First-principles data

compound & system & method & remark & barrier for the wall to step through the defect (easier direction) [eV] & barrier for the wall to step through the defect (harder direction) [eV] & highest overall climb for the wall to pass the defect (easier direction) [eV] & highest overall climb for the wall to pass the defect (harder direction) [eV] \\
\hline
vacancy on the O sublattice at the 180° ferroelectric domain wall on (110) in polar orthorhombic (Pca2₁) Hf0.5Zr0.5O2 & with the tetragonal pattern reversed and the polar layers in register, cations ordered in planes that alternate along c, charge +2, defect at (0.25, 0.25, 0.25) of the non-polar parent's cell, 4-fold O site, one defect per 74 Å² of wall, wall moving with oxygen crossing the cation plane & HSE06 on r2SCAN+rVV10 geometries & not checked against measurements; depends on the cell's width; a lower path may be missing; uncorrected for its images' field, which can attract the wall & 0.540 & 0.592 & 0.540 & 0.592 \\